DFT results

* indium aluminum selenide (InAlSe₃) [Cmc2₁, no. 36]: HSE06+D3 V/N 24.5 Å³ per atom
* Sr₄NiHg intermetallic [F4̄3m, no. 216], wavelength: 633, thickness: 10: r2SCAN b* value 6, chroma √(a*² + b*²) 8, integrated solar absorptance A_sol of an optically flat surface 40 %, visible light transmission (VLT) at 10 nm film thickness 36 %, energy width of the hyperbolic regime 0.00 eV, reflectivity difference ΔR between polarisations at λ = 633 nm 0 points